Mo6N [P-31m]; SCAN; volume: 14.2 Å³ per atom
GeSi7 [Amm2]; HSE06 hybrid DFT; calculated band gap: 1.10 eV
GaAl3P3N [No. 25]; r2SCAN meta-GGA; lowest optical phonon at the zone centre (negative if imaginary): 100.9 cm⁻¹
CdHgZn2Se3Te [No. 1]; DFT (PBEsol); mean electron effective mass: 0.04 electron masses
Cu6SnWSe4S4 [No. 44], +2.4% (010) biaxial strain, out-of-plane dimension fixed; DFT (PBEsol); lowest optical phonon at the zone centre (negative if imaginary): 51.17 cm⁻¹
ZnIn2GeO6 [No. 164]; r2SCAN+D3(BJ)-ATM; formation energy: -1.41 eV per atom
TiRuAl2 [No. 187]; LAK; volume: 15.6 Å³ per atom
LiGaSi2O6 [No. 21]; HSE06 hybrid DFT; calculated smallest direct gap: 6.654 eV